First-principles data

Q: What does LDA give for orthorhombic Ge4Mo2V3Zr (space group Amm2) (remark: doubtful: it includes the strain energy of another functional's geometry)?
A: The mixing enthalpy with respect to P4/mbm V2MoGe2 and P4/mbm Zr2MoGe2 is 48.25 meV/atom.